Calculated properties

[r²SCAN+U] CsMoF6 [P-1]: computed lowest direct bandgap = 1.69 eV
[r²SCAN+U] NaW2O6 [I4mm]: density = 6.68 g/cc, signed distance to the hull of all other phases (positive above) = 78 meV per atom, Fermi-level density of states = 0.08 per eV per atom